Calculated properties

[GGA-PBEsol] W [Im-3m], step along [1-10] on the (110) surface, unreconstructed, one layer high (remark: the same calculation in r2SCAN+rVV10 missed its lab check): ratio of step energies (this one's per length to that of the step along [1-11]) = 1.14, step formation energy per length (extrapolated to an isolated step from terraces 4.7 to 14.2 Å wide) = 236.4 meV/Å
[one-shot HSE06 on r2SCAN+rVV10 orbitals and geometries] t-Hf₀.₅Zr₀.₅O₂ (101) slab in vacuum (P42/nmc, 2 cation layers), indexed on a 3.6 × 3.6 × 5.2 Å cell, Hf and Zr in alternate planes, with 4 × (O replaced by 2 F) on each face per 45 Å² cell (remark: not checked against measurements): energy of the crystal that it was cut from relative to the bulk monoclinic (P21/c) phase = 125.9 meV per cation
[RPBE//r2SCAN+rVV10] β-Si₃N₄(0001) (NH₂: 6.0 nm⁻², NH: 6.0 nm⁻²), etch step (*N)2TiF2 + H2O(g) → (*N)TiF2(OH) + *NH (H2O breaking the Ti-N back bond; once the site has reacted with 1 HF; Ti in place of the reacting Si atom; the site also has a dative bond to *NH2), 1.50 nm² cell (remark: not checked against measurements): adsorption energy before reaction (negative if bound) = -0.24 eV, reaction energy (from the separated reactants to the product) = 0.51 eV
[r2SCAN+rVV10] Cl/Ge(100)-(2×1) with Cl-Ge-Ge-Cl dimers, etch step (*Ge)2(*GeCl)GeCl + NH3(g) → (*Ge)2(*GeCl)Ge(NH2) + HCl(g) (NH3 replacing Cl), 1.28 nm² cell (remark: this method missed its lab check on barriers; the saddle may be that of another motion): activation barrier (from the adsorbed state) = 0.85 eV, transition-state energy (relative to the separated reactants) = 0.43 eV, reverse barrier (from an intermediate) = 0.09 eV, overall barrier (largest rise from any state to a later one, desorption included) = 1.03 eV
[rev-vdW-DF2] solid Hf(C9H27Si4)(NMe2)3 (C9H27Si4 has SMILES C[Si](C)(C)[Si-]([Si](C)(C)C)[Si](C)(C)C), molecular crystal, space group R3c, 2 formula units per primitive cell (remark: this method missed its lab check on differences between like compounds): change in zero-point energy on sublimation = -3.1 kJ/mol
[HSE06 ΔSCF on r2SCAN geometries] amorphous 5:1:6 indium-gallium-zinc oxide, Ga atom (with a share of the trapped electrons; neighbours O at 1.92, 1.93 and 1.94 Å; nearest metal Zn at 2.46 Å; 1.74 Å from the defect) at an O vacancy (charge 0; the missing O was bonded to 1 In, 1 Ga and 1 Zn; nearest metals Zn at 1.5 Å, Ga at 1.7 Å, In at 2.7 Å, Zn at 3.2 Å and Zn at 3.4 Å) (remark: not checked against measurements; a learned potential made the glass; it may ionize in a larger cell): core-level Ga 2p binding-energy shift (relative to its element's mean in the defect-free film) = -1.03 eV
[r2SCAN+rVV10] NH₂/H-terminated AlN(101̄0) (one NH₂ on each surface Al, one H on each surface N), band of the rock of NH2 bonded to Al (mixed with the Al-N stretch of NH2 bonded to Al; 4 modes per cell) at the reacting site before the step N-H* + Hf(NMe2)4 → N-Hf(NMe2)3* + HNMe2, 0.9 nm² cell (remark: less sure, as it couples to atoms that were held): share of the named motion in the band = 65 %
[r2SCAN+rVV10] GaN (wurtzite), Sc content 37.5% of cation sites, stress-free, one quasi-random Ga30Sc18N48 cell: volume per cation site = 24.70 Å³, c/a ratio = 1.566, mean internal parameter u = 0.3878
[PBE0-D3(BJ) on r2SCAN+rVV10 geometries] hydrogenated amorphous silicon carbon nitride (SiCN:H) with 39 at.% H (model composition Si₃₆N₂₂C₂₈H₅₄), one CO2 molecule, at one cell's lowest site, centred 2.51 Å from the nearest atom of the undisturbed glass, closest contact O to H 2.20 Å (remark: not checked against measurements; the glass is a bond-switching model; for the intact gas, which may also react with the glass): solution energy (from the free gas, negative if bound) = -0.53 eV
[r²SCAN] amorphous In_14Si_1O_x (remark: a learned potential made the glass; not checked against measurements): mean electron effective mass = 0.203 m_e, electronic dielectric constant = 4.40, density = 6.66 g/cm³
[HSE06 on r2SCAN+rVV10 geometries] t-HfO₂ (001) slab in vacuum (P42/nmc, 6 cation layers), indexed on a 3.6 × 3.6 × 5.2 Å cell, with 2 H2O taken up on each face per 25 Å² cell (remark: not checked against measurements; the film left that phase as it relaxed, and what it became depends on the search): excess energy per surface area (mean of both faces, relative to the crystal and free H2O at 0 K) = -0.392 J/m², energy relative to the bulk monoclinic (P21/c) phase and free H2O at 0 K = 51.0 meV per cation
[r2SCAN+rVV10] monoclinic P21/c HfO₂ co-doped with In (3.12%) and Nb (3.12%) on the cation sublattice, stress-free, one quasi-random Hf30InNbO64 cell: effective coordination number of In = 6.6, mean bond length of In = 2.189 Å, effective coordination number of Hf = 6.7, mean bond length of Hf = 2.125 Å, effective coordination number of Nb = 6.5, mean bond length of Nb = 2.042 Å
[ωB97M-V//ωB97X-D3(BJ)] gas-phase ion-pair dissociation e⁻ + GeHCl₂ → GeCl₂⁺ + H⁻ + e⁻ (remark: not checked against measurements): thermochemical threshold energy at 0 K = 10.60 eV
[DD-r2SCAN] CuAu-type InGaAs₂, V_In, net spin 2 μB at charge -1 and 1 μB at charge -2 (remark: such values missed their lab check): emission width at 0 K (hole capture at charge -2) = 0.09 eV
[r2SCAN+rVV10] initially bare NiAl(110), after adsorbing 4.3 Br per nm², 0.92 nm² cell: number of broken back bonds in the cell = 0.0
[harmonic transition-state theory on r2SCAN+rVV10//rev-vdW-DF2] reaction Al(CH3CH(CH2)CH3)(MeCp)* → Al(MeCp)* + CH3CH(CH2)CH3* on Al/Sc-terminated Al3Sc(111) (remark: the same calculation in rev-vdW-DF2 missed its lab check on barriers): log10 of the forward rate constant in s⁻¹ (200 °C) = 5.3, log10 of the forward rate constant in s⁻¹ (300 °C) = 6.6, log10 of the forward rate constant in s⁻¹ (400 °C) = 7.5, log10 of the backward rate constant in s⁻¹ (300 °C, per site at unit coverages) = 3.6
[HSE06 on r2SCAN geometries] amorphous Ga-Zn oxide (Ga:Zn = 1:2), Zn atom (neighbours O at 1.97, 2.00, 2.01 and 2.05 Å; H at 1.78 Å; nearest metal Zn at 2.62 Å; 1.78 Å from the defect) at interstitial H (charge 0; as H on metal; nearest metals Zn at 1.8 Å, Zn at 1.8 Å, Zn at 2.0 Å, Zn at 2.6 Å and Ga at 2.8 Å) (remark: a learned potential made the glass; the structure isn't a minimum in HSE06; the isotropic part lacks core polarization; this form is never the stable one in HSE06): isotropic ⁶⁷Zn hyperfine coupling = -57.5 MHz, principal ⁶⁷Zn hyperfine value (smallest in size) = -46.8 MHz, principal ⁶⁷Zn hyperfine value (middle in size) = -53.6 MHz, principal ⁶⁷Zn hyperfine value (largest in size) = -72.1 MHz
[r²SCAN] Cl_O in amorphous In-Ga-Zn-O (In:Ga:Zn = 2:1:1), charge +1, as a chloride ion, with Cl bonded to In at 2.43 Å, In at 2.51 Å, In at 2.98 Å (remark: a learned potential made the glass): highest harmonic wavenumber of the defect's atoms, with the host held = 358 cm-1, Bader charge of that Cl = -0.66 e
[transition-state theory on CCSD(T)//PBE0-D3(BJ) with Lindemann falloff] gas-phase reaction cyclo[C(CH3)(SiI3)CHCHCHCH] → cyclo[C(CH2)CHCHCHCH] + SiHI3 (remark: the same calculation in ωB97M-V missed its lab check on main-group rates): log10 of the rate constant in s⁻¹ (300 °C, in 100 Pa of N2) = -16.5
[CCSD(T)//PBE0-D3(BJ)] gas-phase reaction BiH2(hmds) → BiH + SiMe3(NHSiMe3), hmds: bis(trimethylsilyl)amido (remark: not checked against measurements; spin-orbit coupling is treated only roughly): reaction enthalpy at 298 K = -9.2 kJ/mol
[optB88-vdW//rev-vdW-DF2] SiF3N(CH3)2 adsorbed on Si-terminated NiSi2(111) (remark: the same calculation in rev-vdW-DF2 missed its lab check on binding energies): harmonic free energy of adsorption at 10 Pa (200 °C) = 0.68 eV, harmonic free energy of adsorption at 10 Pa (300 °C) = 0.93 eV, harmonic free energy of adsorption at 10 Pa (400 °C) = 1.18 eV
[r²SCAN] amorphous 2:1:2 indium-gallium-zinc oxide, Zn atom (bonded to 5 O; 2.79 Å from the defect) at an O vacancy holding one H (charge -1; as H on metal; the missing O was bonded to 2 Ga and 1 Zn; nearest metals Zn at 1.7 Å, Ga at 1.8 Å, Ga at 2.6 Å, Zn at 2.9 Å and In at 3.2 Å) (remark: not checked against measurements; a learned potential made the glass; it may ionize in a larger cell; metals trap two of the electrons, and in HSE06 such forms are almost never as stable as charge +1; includes a lasting rearrangement of the glass; without the cell's charged background, about 0.2 eV higher per unit of positive charge; with the core hole its sign may differ): initial-state Zn 1s binding-energy shift (relative to its element's mean in the defect-free film) = 0.04 eV, initial-state Zn 1s binding-energy shift (relative to the same atom without the defect) = -0.27 eV
[harmonic transition-state theory on RPBE//rev-vdW-DF2] elementary step CH₃N(CH₂)CH₂CHN(CH₃)CH₃* → CH₃N(CH₂)CH₂CHN(CH₂)CH₃* + H* at the Co/Si-terminated (100) surface of CoSi: log10 of the forward rate constant in s⁻¹ (200 °C) = 7.1, log10 of the forward rate constant in s⁻¹ (300 °C) = 8.2, log10 of the forward rate constant in s⁻¹ (400 °C) = 9.0, log10 of the backward rate constant in s⁻¹ (300 °C, per site at unit coverages) = 11.8
[HSE] diamond cubic elemental silicon, Au_Si–N_Si pair, charge 0, spin 1, about C3v symmetry, nucleus: Si with 4 Si at 2.35 to 2.36 Å, 5.92 Å from the atom with the most spin, mean of 6 alike (remark: the ground state is unsure; the isotropic part lacks core polarization): isotropic ²⁹Si hyperfine coupling a = -11.5 MHz, axial ²⁹Si hyperfine coupling b (A∥ = a + 2b) = -2.20 MHz